Simulation summary

Task: estimate the GGA-PBEsol result for orthorhombic SnGaZn₂Au₄La₂ (C222).
Answer: density ρ 10.82 g cm⁻³, mean nearest-neighbour (NN) spacing 2.726 Å, lattice parameter a 6.129 Å, cell parameter along the b axis 11.36 Å, c-axis length 6.105 Å and mean interatomic distance between gallium and its 4 nearest neighbouring atoms 2.547 Å